Computed values

| crystal | space group | functional | remark | total magnetic moment per atom [Bohr magnetons per atom] |
|---|---|---|---|---|
| Cu<sub>15</sub>Al<sub>4</sub>Sn | P4/m, tetragonal | r2SCAN | - | 0.00 |
| NaNi<sub>2</sub>O<sub>4</sub> | P2/m, monoclinic | r2SCAN | - | 0.00 |
| Bi24HfSb7Se48 | Cm | r²SCAN+rVV10 | - | 0.00 |
| Ba<sub>2</sub>Ta<sub>8</sub>O<sub>11</sub> | I4/mmm, tetragonal | r2SCAN | - | 0.00 |
| Zr4ZnO2 | Cmcm | r2SCAN | - | 0.00 |
| V<sub>3</sub>W | Cmmm, orthorhombic | r2SCAN | - | 0.00 |
| ZrNbAs | Pnma | r2SCAN | - | 0.00 |
| ZnIn2GeN4 | I-42m | HSE06 | - | 0.00 |
| AgBS<sub>2</sub> | I-42d, tetragonal | r2SCAN | - | 0.00 |
| Nb<sub>5</sub>Sn | Cmmm, orthorhombic | r2SCAN | - | 0.00 |
| IrCd<sub>7</sub>In<sub>16</sub>Ge<sub>8</sub>As<sub>32</sub> | Fmm2, orthorhombic | r²SCAN+rVV10 | - | 0.00 |
| Al<sub>7</sub>TiW<sub>12</sub>O<sub>48</sub> | P1, triclinic | r2SCAN | the magnetic order is undecided | 0.01 |
| Ni3IrGe4 | Pm | r2SCAN | - | 0.00 |
| ytterbium tetraboride | P4/mbm, tetragonal | r²SCAN+rVV10 | the magnetic order is undecided | 0.00 |
| Mg<sub>7</sub>CuZn<sub>16</sub>As<sub>16</sub> | C2/m, monoclinic | B3LYP | - | 0.00 |
| Bi<sub>3</sub>SbO<sub>7</sub> | P-1, triclinic | r2SCAN | - | 0.00 |
| BaMnTeO6 | P312 | r²SCAN+U+rVV10 | - | 0.00 |
| Co2Ni2Cu | P-3m1 | r2SCAN | the magnetic order is undecided | 0.00 |
| Zr<sub>3</sub>Ti<sub>2</sub>Ga<sub>3</sub> | P6<sub>3</sub>/mcm, hexagonal | r2SCAN | the magnetic order is undecided | 0.23 |
| CoCr<sub>2</sub>Se<sub>4</sub> | C2/m, monoclinic | r²SCAN+rVV10 | - | 0.00 |
| La7Ru3 | Pnma | r²SCAN+rVV10 | - | 0.00 |
| Ti<sub>2</sub>Si<sub>2</sub>O<sub>7</sub> | C2/m, monoclinic | r²SCAN+U | - | 0.00 |
| LaHfPt | P4/nmm, tetragonal | r2SCAN | - | 0.00 |
| TiNb<sub>2</sub>C<sub>3</sub> | P-3m1, trigonal | r2SCAN | - | 0.00 |